formula; space group; case; functional; remark; result
amorphous indium gallium oxide (In:Ga = 1:1 in atomic ratio) with interstitial oxygen; -; site whose q = 0 optimized structure is a peroxide, cation distances 1.94 Å (Ga) and 2.27 Å (In) for one O, 1.89 and 2.07 Å (both Ga) for the other; HSE06 (relaxed in HSE06); "a learned potential made the glass; not checked against measurements, and a related check on crystals missed; one site in one model"; "(0/−) charge transition level below the CBM 0.17 eV; (−/2−) charge transition level below the CBM 1.15 eV; (0/2−) charge transition level above the VBM 2.00 eV; (0/−) charge transition level above the VBM 2.49 eV; (−/2−) charge transition level above the VBM 1.51 eV"
self-trapped holes (a peroxide at charge +2) in amorphous In-Ga-Zn oxide (In:Ga:Zn = 2:3:1); -; on atoms no more than a few Å from an O site at the VB top that originally had 1.90 Å Ga–O, 1.96 Å Zn–O and 2.09 Å In–O bonds; HISS; "a learned potential made the glass; not checked against measurements, and a related check on crystals missed; one site in one model"; "(2+/0) charge transition level below the CBM 2.07 eV; (2+/0) charge transition level above the VBM 1.68 eV"
oxygen interstitial defect in amorphous In-Ga-Zn oxide of metal composition In:Ga:Zn = 1:2:1; -; where the defect of charge 0 is a peroxide species, first O coordinated to Ga at 1.87 Å and Zn at 2.22 Å, second to Zn at 1.96 Å and In at 2.15 Å; HSE06 (relaxed in HSE06); "a learned potential made the glass; not checked against measurements, and a related check on crystals missed; one site in one model; includes a lasting rearrangement of the glass"; "(0/−) charge transition level below the CBM 0.85 eV; (0/−) charge transition level above the VBM 1.99 eV"
2H-MoS2; P63/mmc; Sc on Mo's site; HSE06; "less sure for a partly filled d or f shell; not checked against measurements"; (−/2−) charge transition level below the CBM 0.47 eV
amorphous gallium zinc oxide (Ga:Zn = 2:1 in atomic ratio) with interstitial oxygen; -; at a site where it rests at charge 0 as a peroxide ion, with O bonded to Ga at 1.95 Å, Zn at 2.03 Å, Ga at 2.03 Å, and O bonded to Ga at 1.99 Å, Zn at 2.22 Å; HSE06 (relaxed in HSE06); "a learned potential made the glass; not checked against measurements, and a related check on crystals missed; one site in one model; a lower form of another sort isn't counted"; "(0/−) charge transition level below the CBM 1.17 eV; (0/−) charge transition level above the VBM 2.06 eV"
an O vacancy holding one H in amorphous In-Sn-Zn oxide (In:Sn:Zn = 4:1:1); -; mean over sites; r²SCAN; "a learned potential made the glass; not checked against measurements; the RPA puts such levels lower in energy; some of its traps are shallow in r2SCAN, and may ionise in a larger cell; leaves out sites that trap nothing; at some sites another trap is over 1 eV lower"; "(+/−) charge transition level below the CBM -1.22 eV; energy of the conduction band minimum relative to the (+1/-1) transition level, after any downhill hop at each charge -1.47 eV"
an adatom of Ge on free-standing monolayer h-BN; -; -; r²SCAN+rVV10 + SOC; "the conduction band edge is a weakly bound state; such values missed their lab check"; "(2+/+) charge transition level below the CBM 7.02 eV; (+/0) charge transition level below the CBM 4.53 eV; (0/−) charge transition level below the CBM 0.81 eV"
one Cl atom replacing one O atom in a-InGaZnO4 at a reduced density of 4.75 g/cm³; -; on a fourfold-coordinated O site with Zn (1.95, 2.00, 2.05 Å) and In (2.06 Å) neighbors in the pristine host; r²SCAN; "a learned potential made the glass; not checked against measurements; one site in one model; one of its charges may have a lower form; includes a lasting rearrangement of the glass; in a larger cell the conduction band may take its electrons"; (+/−) charge transition level below the CBM -0.41 eV
oxygen interstitial defect in amorphous In-Ga-Zn oxide of metal composition In:Ga:Zn = 3:1:1; -; at the position where it settles into a peroxide moiety at charge 0, one O threefold coordinated by In at 2.26, 2.29 and 2.31 Å, the other twofold at 2.27 and 2.28 Å; r²SCAN; "a learned potential made the glass; not checked against measurements, and a related check on crystals missed; a single hole may be bound too weakly; one site in one model; includes a lasting rearrangement of the glass"; "(−/2−) charge transition level below the CBM 0.22 eV; (−/2−) charge transition level above the VBM 0.73 eV"
amorphous indium zinc oxide (In:Zn = 1:3 in atomic ratio) with interstitial oxygen; -; at a site where it rests at charge 0 as a peroxide ion, with O bonded to Zn at 2.01 Å, Zn at 2.09 Å, In at 2.21 Å, and O bonded to Zn at 1.97 Å, In at 2.15 Å; r²SCAN; "a learned potential made the glass; not checked against measurements, and a related check on crystals missed; the RPA puts such levels lower in energy; one site in one model"; (0/2−) charge transition level below the CBM 0.36 eV
substitutional Cl on the O site in amorphous Ga-Zn-O (Ga:Zn = 1:5); -; averaged over sites; HISS; "a learned potential made the glass; not checked against measurements; some of its traps are shallow in r2SCAN, and may ionise in a larger cell"; (+/−) charge transition level below the CBM -0.09 eV
amorphous indium silicon oxide (In:Si = 5:1 in atomic ratio) with interstitial hydrogen; -; number of atoms: 155, sample index: 5; DD-PBE0; "a learned potential made the glass; not checked against measurements"; "depth of the (+1/-1) level below the conduction band edge with each charge state at its most stable site and only the hydride counted at -1 -0.81 eV; energy separation EC − ET for the +1/-1 transition between the lowest-energy sites of the two charge states -0.18 eV"
B-Nb2O5; C2/c; P substituting for O, site 4e (2 × Nb, mean bond length 1.93 Å); HSE06; "a charge may not be stable; the host's gap is unsure; not checked against measurements"; (4+/−) charge transition level below the CBM 0.66 eV